First-principles data

reaction Mo((CH3)3CN)2(NH)* → Mo((CH3)3CN)2N* + H* on Mo/N-terminated β-Mo2N(001)
functional: harmonic transition-state theory on RPBE//rev-vdW-DF2
remark: the program warned about an electronic state
log10 of the rate constant of the forward reaction in s⁻¹ at 200 °C: 2.0
log10 of the rate constant of the forward reaction in s⁻¹ at 300 °C: 4.0
log10 of the rate constant of the forward reaction in s⁻¹ at 400 °C: 5.4
base-10 logarithm of the per-site reverse rate constant in s⁻¹ at 300 °C and unit coverages: 5.0

the reaction RhCp(CO)2* → Rh(CO)2* + (Cp)* on Rh(111)
functional: harmonic transition-state theory on rev-vdW-DF2
remark: this method missed its lab check on barriers; it probably has a faster way to split; DFT didn't follow the whole path
log10 of the rate constant of the forward reaction in s⁻¹ at 200 °C: 8.4
log10 of the rate constant of the forward reaction in s⁻¹ at 300 °C: 9.1
log10 of the rate constant of the forward reaction in s⁻¹ at 400 °C: 9.6
base-10 logarithm of the per-site reverse rate constant in s⁻¹ at 300 °C and unit coverages: 2.5
log10 of the fraction of gas-phase collisions with the surface that lead to reaction at 300 °C: 0.0

MoO2Cl2_ads + SiH3_ads → MoO2Cl_ads + SiH3Cl_ads over Mo(321)
functional: harmonic transition-state theory on rev-vdW-DF2
remark: this method missed its lab check on barriers; only an estimate, as no saddle converged; further bonds break past the saddle
200 °C forward rate constant per site at unit coverages, log10(k/s⁻¹): -4.0
300 °C forward rate constant per site at unit coverages, log10(k/s⁻¹): -0.8
400 °C forward rate constant per site at unit coverages, log10(k/s⁻¹): 1.5
base-10 logarithm of the per-site reverse rate constant in s⁻¹ at 300 °C and unit coverages: 8.9

surface reaction SiHCl_ads → SiCl_ads + H_ads on CoSi(100), Co/Si termination
functional: harmonic transition-state theory on RPBE//rev-vdW-DF2
log10 of the rate constant of the forward reaction in s⁻¹ at 200 °C: 12.1
log10 of the rate constant of the forward reaction in s⁻¹ at 300 °C: 12.3
log10 of the rate constant of the forward reaction in s⁻¹ at 400 °C: 12.5
base-10 logarithm of the per-site reverse rate constant in s⁻¹ at 300 °C and unit coverages: 12.8

cyclo[C(CHCH)CHCHCHCH]* + O* → cyclo[C(CHC)CHCHCHCH]* + OH* on Ru(10-11)
functional: harmonic transition-state theory on RPBE//rev-vdW-DF2
200 °C forward rate constant per site at unit coverages, log10(k/s⁻¹): -1.2
300 °C forward rate constant per site at unit coverages, log10(k/s⁻¹): 1.3
400 °C forward rate constant per site at unit coverages, log10(k/s⁻¹): 3.1
base-10 logarithm of the per-site reverse rate constant in s⁻¹ at 300 °C and unit coverages: 3.0

the reaction CH2CH* → CH2C* + H* on Si-terminated TaSi2(10-12)
functional: harmonic transition-state theory on rev-vdW-DF2
remark: this method missed its lab check on barriers
log10 of the rate constant of the forward reaction in s⁻¹ at 200 °C: 6.0
log10 of the rate constant of the forward reaction in s⁻¹ at 300 °C: 7.3
log10 of the rate constant of the forward reaction in s⁻¹ at 400 °C: 8.2
base-10 logarithm of the per-site reverse rate constant in s⁻¹ at 300 °C and unit coverages: 5.4

surface reaction SiH4* + Cl* ⟶ SiH3* + HCl* on the Ni/Si-terminated NiSi(111) slab
functional: harmonic transition-state theory on rev-vdW-DF2
remark: this method missed its lab check on barriers; DFT didn't follow the whole path
200 °C forward rate constant per site at unit coverages, log10(k/s⁻¹): -1.8
300 °C forward rate constant per site at unit coverages, log10(k/s⁻¹): 0.4
400 °C forward rate constant per site at unit coverages, log10(k/s⁻¹): 2.0
base-10 logarithm of the per-site reverse rate constant in s⁻¹ at 300 °C and unit coverages: 6.3

the reaction CH3CH(CH3)NCHCO* → CH3CH(CH3)NCH* + CO* on Ni(111)
functional: harmonic transition-state theory on RPBE//rev-vdW-DF2
log10 of the rate constant of the forward reaction in s⁻¹ at 200 °C: 9.8
log10 of the rate constant of the forward reaction in s⁻¹ at 300 °C: 10.5
log10 of the rate constant of the forward reaction in s⁻¹ at 400 °C: 10.9
base-10 logarithm of the per-site reverse rate constant in s⁻¹ at 300 °C and unit coverages: 0.3

the reaction CH2NH2* → CH2NH* + H* on Al/Rh-terminated RhAl(110)
functional: harmonic transition-state theory on r2SCAN+rVV10//rev-vdW-DF2
remark: the same calculation in rev-vdW-DF2 missed its lab check on barriers
log10 of the rate constant of the forward reaction in s⁻¹ at 200 °C: 4.2
log10 of the rate constant of the forward reaction in s⁻¹ at 300 °C: 5.7
log10 of the rate constant of the forward reaction in s⁻¹ at 400 °C: 6.8
base-10 logarithm of the per-site reverse rate constant in s⁻¹ at 300 °C and unit coverages: 3.5

surface reaction RuO4_ad → RuO3_ad + O_ad on Al-terminated RuAl(100) in the presence of 22.3 coadsorbed Ru per nm², in-plane cell area 1.07 nm²
functional: harmonic transition-state theory on rev-vdW-DF2
remark: this method missed its lab check on clean surfaces' barriers; the program warned about an electronic state; it may split as it lands; the surface itself rearranges; the layer rearranges into a lower form than its reference; the layer is metastable; may be too fast, as any rise to the separated fragments isn't counted
log10 of the rate constant of the forward reaction in s⁻¹ at 200 °C: 4.6
log10 of the rate constant of the forward reaction in s⁻¹ at 300 °C: 6.2
log10 of the rate constant of the forward reaction in s⁻¹ at 400 °C: 7.3

the reaction Cu(hfac)2* + H* → Cu(hfac)* + Hhfac* on Al-terminated θ-CuAl2(001), Hhfac: hexafluoroacetylacetone (enol), hfac: hexafluoroacetylacetonate
functional: harmonic transition-state theory on rev-vdW-DF2
remark: this method missed its lab check on barriers
200 °C forward rate constant per site at unit coverages, log10(k/s⁻¹): 0.0
300 °C forward rate constant per site at unit coverages, log10(k/s⁻¹): 2.2
400 °C forward rate constant per site at unit coverages, log10(k/s⁻¹): 3.8
base-10 logarithm of the per-site reverse rate constant in s⁻¹ at 300 °C and unit coverages: -1.4

reaction Mo(CO)6* → Mo(CO)5* + CO* on Si-terminated tetragonal MoSi2(112) precovered with 2.4 Cl per nm², in-plane cell area 1.65 nm²
functional: harmonic transition-state theory on optB88-vdW//rev-vdW-DF2
remark: the same calculation in rev-vdW-DF2 missed its lab check on clean surfaces' barriers
log10 of the rate constant of the forward reaction in s⁻¹ at 200 °C: 2.2
log10 of the rate constant of the forward reaction in s⁻¹ at 300 °C: 3.6
log10 of the rate constant of the forward reaction in s⁻¹ at 400 °C: 4.7
base-10 logarithm of the per-site reverse rate constant in s⁻¹ at 300 °C and unit coverages: -0.4
decadic logarithm of the reactive sticking coefficient at 300 °C in the absence of blocking by the layer: -7.4

elementary step BH3* + Cl* → BH2* + HCl* on Cu(111)
functional: harmonic transition-state theory on r2SCAN+rVV10//rev-vdW-DF2
remark: the same calculation in rev-vdW-DF2 missed its lab check on barriers
200 °C forward rate constant per site at unit coverages, log10(k/s⁻¹): -5.7
300 °C forward rate constant per site at unit coverages, log10(k/s⁻¹): -2.3
400 °C forward rate constant per site at unit coverages, log10(k/s⁻¹): 0.1
base-10 logarithm of the per-site reverse rate constant in s⁻¹ at 300 °C and unit coverages: 12.0

SiHBr3(ads) → SiBr3(ads) + H(ads) on Si-terminated tetragonal WSi2(112)
functional: harmonic transition-state theory on rev-vdW-DF2
remark: this method missed its lab check on barriers
log10 of the rate constant of the forward reaction in s⁻¹ at 200 °C: 9.0
log10 of the rate constant of the forward reaction in s⁻¹ at 300 °C: 9.6
log10 of the rate constant of the forward reaction in s⁻¹ at 400 °C: 10.0
base-10 logarithm of the per-site reverse rate constant in s⁻¹ at 300 °C and unit coverages: -2.5
log10 of the fraction of gas-phase collisions with the surface that lead to reaction at 300 °C: -3.1

bond scission of adsorbed Ta(CO)2 that gives Ta(CO)* and CO* on the Al-terminated (110) surface of Al3Ta
functional: harmonic transition-state theory on RPBE//rev-vdW-DF2
log10 of the rate constant of the forward reaction in s⁻¹ at 200 °C: -2.5
log10 of the rate constant of the forward reaction in s⁻¹ at 300 °C: 0.1
log10 of the rate constant of the forward reaction in s⁻¹ at 400 °C: 2.0
base-10 logarithm of the per-site reverse rate constant in s⁻¹ at 300 °C and unit coverages: 12.2

SiF* → F* + Si* on Ir(211)
functional: harmonic transition-state theory on r2SCAN+rVV10//rev-vdW-DF2
remark: the same calculation in rev-vdW-DF2 missed its lab check on barriers
log10 of the rate constant of the forward reaction in s⁻¹ at 200 °C: -9.8
log10 of the rate constant of the forward reaction in s⁻¹ at 300 °C: -5.8
log10 of the rate constant of the forward reaction in s⁻¹ at 400 °C: -3.0
base-10 logarithm of the per-site reverse rate constant in s⁻¹ at 300 °C and unit coverages: 5.2